DFT results

With an optimally tuned hybrid with spin-orbit coupling, we obtain for YInSe₂ (No. 166) a calculated energy band gap of 1.38 eV. Experiment gives CuGaSe2 (I-42d) a band gap of 1.68 eV (bulk). With DFT (r2SCAN), we obtain for chalcopyrite CuGaSe2 (I-42d) a calculated energy band gap of 0.57 eV.